Calculated properties

With B2GP-PLYP-D3(BJ)//ωB97X-D3(BJ), we obtain for the gas-phase dissociation Zn(SMe)2 → Zn(SMe) + SMe (remark: not checked against measurements) a bond dissociation energy at 0 K of 3.25 eV. With ωB97M-V//ωB97X-D3(BJ), we obtain for the gas-phase dissociation BCl(AsH3) → B(AsH3) + Cl (remark: not checked against measurements; the neutral has a lower form) a bond dissociation energy at 0 K of 5.18 eV. With PBE0-D3(BJ)//ωB97X-D3(BJ), we obtain for the gas-phase dissociation ZnMeI → ZnMe + I (remark: not checked against measurements) a bond dissociation energy at 0 K of 3.46 eV. With PBE0-D3(BJ)//ωB97X-D3(BJ), we obtain for the gas-phase dissociation ZnEt(NHMe) → ZnEt + NHMe (remark: not checked against measurements) a bond dissociation energy at 0 K of 3.02 eV. With B2GP-PLYP-D3(BJ)//ωB97X-D3(BJ), we obtain for the gas-phase dissociation nHexNH2 → CH3CH2CH2CH2CH2CH2 + NH2 (parent molecule: hexylamine) (remark: not checked against measurements) a bond dissociation energy at 0 K of 3.52 eV. Calculations on the gas-phase bond fission of InF2Br yielding InF2 + Br with PBE0-D3(BJ)//ωB97X-D3(BJ) (remark: not checked against measurements) yield a bond dissociation energy at 0 K of 3.08 eV. With B2GP-PLYP-D3(BJ)//ωB97X-D3(BJ), we obtain for the gas-phase bond fission of CH2FO yielding HCHO + F (parent molecule: fluoromethoxy radical) (remark: not checked against measurements) a bond dissociation energy at 0 K of 1.76 eV. With ωB97M-V//ωB97X-D3(BJ), we obtain for the gas-phase dissociation HiPr-fmd → CH3CHNHCHNCH(CH3)2 + CH3 (parent molecule: N,N'-diisopropylformamidine) (remark: not checked against measurements) a bond dissociation energy at 0 K of 3.48 eV. With CCSD(T)//ωB97X-D3(BJ), we obtain for the gas-phase bond fission of BCl2Br yielding BCl2 + Br (remark: not checked against measurements) a bond dissociation energy at 0 K of 4.23 eV. With ωB97M-V//ωB97X-D3(BJ), we obtain for the gas-phase bond fission of HfH2Cl yielding HfHCl + H (remark: not checked against measurements; spin-contaminated) a bond dissociation energy at 0 K of 3.09 eV. With PBE0-D3(BJ)//ωB97X-D3(BJ), we obtain for the gas-phase dissociation Ni(C2Me2)(CO)3 → Ni(C2Me2)(CO)2 + CO (C2Me2: 2-butyne) (remark: not checked against measurements) a bond dissociation energy at 0 K of 0.43 eV. Calculations on the gas-phase dissociation WOF4(NHMe2) → WOF4 + HNMe2 with r2SCAN-D4//ωB97X-D3(BJ) (remark: not checked against measurements) yield a bond dissociation energy at 0 K of 1.20 eV. With B2GP-PLYP-D3(BJ)//ωB97X-D3(BJ), we obtain for the gas-phase dissociation MoCpF → MoF + Cp (remark: not checked against measurements) a bond dissociation energy at 0 K of 4.28 eV. Calculations on the gas-phase dissociation SiMe2(NHSiMe3) → SiMe(NHSiMe3) + CH3 with PBE0-D3(BJ)//ωB97X-D3(BJ) (remark: not checked against measurements) yield a bond dissociation energy at 0 K of 2.27 eV. With r2SCAN-D4//ωB97X-D3(BJ), we obtain for the unimolecular gas-phase decomposition of Mo(CO)2(N2) to Mo(CO)2 + N2 (remark: not checked against measurements; a ground state's spin is unsure) a bond dissociation energy at 0 K of 1.51 eV. With B2GP-PLYP-D3(BJ)//ωB97X-D3(BJ), we obtain for the gas-phase dissociation GaCl(OEt) → Ga(OEt) + Cl (remark: not checked against measurements) a bond dissociation energy at 0 K of 2.14 eV. With ωB97M-V//ωB97X-D3(BJ), we obtain for the gas-phase dissociation AlH2(NEtMe2) → AlH2 + NEtMe2 (remark: not checked against measurements) a bond dissociation energy at 0 K of 1.12 eV. With ωB97M-V//ωB97X-D3(BJ), we obtain for the gas-phase dissociation BMe2(NEtMe) → BMe2 + NEtMe (remark: not checked against measurements) a bond dissociation energy at 0 K of 5.29 eV. With ωB97M-V//ωB97X-D3(BJ), we obtain for the gas-phase dissociation AlMeI2 → AlMeI + I (remark: not checked against measurements) a bond dissociation energy at 0 K of 3.53 eV. With PBE0-D3(BJ)//ωB97X-D3(BJ), we obtain for the gas-phase dissociation SiCl3(dmp) → SiCl2(dmp) + Cl (dmp: 3-dimethylaminopropyl) (remark: not checked against measurements) a bond dissociation energy at 0 K of 4.37 eV. Calculations on the gas-phase dissociation NbF2Cl2 → NbF2Cl + Cl with B2GP-PLYP-D3(BJ)//ωB97X-D3(BJ) (remark: not checked against measurements) yield a bond dissociation energy at 0 K of 4.11 eV. With r2SCAN-D4//ωB97X-D3(BJ), we obtain for the gas-phase dissociation SiMe2(NEt2) → SiMe(NEt2) + CH3 (remark: not checked against measurements) a bond dissociation energy at 0 K of 2.12 eV. With ωB97M-V//ωB97X-D3(BJ), we obtain for the gas-phase dissociation Se(NH2)(NEtMe) → Se(NEtMe) + NH2 (remark: not checked against measurements) a bond dissociation energy at 0 K of 2.21 eV. With ωB97M-V//ωB97X-D3(BJ), we obtain for the gas-phase dissociation Si(OMe)2(OiPr) → Si(OMe)(OiPr) + OCH3 (remark: not checked against measurements) a bond dissociation energy at 0 K of 2.61 eV. Calculations on the gas-phase dissociation InBr3(PMe3) → InBr2(PMe3) + Br with PBE0-D3(BJ)//ωB97X-D3(BJ) (remark: not checked against measurements) yield a bond dissociation energy at 0 K of 3.49 eV. With r2SCAN-D4//ωB97X-D3(BJ), we obtain for the gas-phase dissociation ZrCl3(NEtMe) → ZrCl3 + NEtMe (remark: not checked against measurements) a bond dissociation energy at 0 K of 3.70 eV. With B2GP-PLYP-D3(BJ)//ωB97X-D3(BJ), we obtain for the gas-phase bond fission of TeO2Cl2 yielding TeOCl2 + O (remark: not checked against measurements) a bond dissociation energy at 0 K of 1.92 eV. With B2GP-PLYP-D3(BJ)//ωB97X-D3(BJ), we obtain for the gas-phase dissociation Ti(iPr)Cl3 → Ti(iPr)Cl2 + Cl (remark: not checked against measurements) a bond dissociation energy at 0 K of 4.45 eV. Calculations on the gas-phase bond fission of CHFClI yielding CHFI + Cl with r2SCAN-D4//ωB97X-D3(BJ) (remark: not checked against measurements) yield a bond dissociation energy at 0 K of 3.28 eV. With PBE0-D3(BJ)//ωB97X-D3(BJ), we obtain for the gas-phase dissociation cyclohexene → C6H9 (SMILES [CH]1C=CCCC1) + H (remark: not checked against measurements) a bond dissociation energy at 0 K of 3.34 eV. With r2SCAN-D4//ωB97X-D3(BJ), we obtain for the unimolecular gas-phase decomposition of AlCl2(OH2) to AlCl2 + H2O (remark: not checked against measurements) a bond dissociation energy at 0 K of 0.85 eV. Calculations on the gas-phase dissociation Sn(OH)(dmamp) → Sn(dmamp) + OH (dmamp: 1-dimethylamino-2-methyl-2-propoxo) with ωB97M-V//ωB97X-D3(BJ) (remark: not checked against measurements) yield a bond dissociation energy at 0 K of 4.20 eV.